First-principles data

Calculations on Sc on Si's site next to interstitial C in 4H-SiC in P63mc (on the quasi-cubic site of Si, net spin 0 μB at charge +1 and 1 μB at charge 0) with r²SCAN + one-dimensional multiphonon theory with HSE06 coupling (remark: from an extrapolated curve; other routes probably dominate; such values missed their lab check badly, and real capture can be far faster) yield a σ_n (direct multiphonon, 300 K, q = +1) of 1.5e-16 cm².

With r²SCAN + one-dimensional multiphonon theory with HSE06 coupling, we obtain for the In_Hf–H_i pair in monoclinic hafnia (total magnetization (μB): 1 for q = -1, 0 for q = -2, metastable minimum for q = -1) (remark: one charge is never the lowest (negative U); the pair isn't bound at some charges; the host also self-traps holes; from an extrapolated curve; other routes probably dominate; near or past the s-wave limit, so it only shows fast capture; depends on where the coupling is taken; such values missed their lab check badly, and real capture can be far faster) a direct multiphonon hole capture cross-section at room temperature, charge state -2 of 8.2e-14 cm².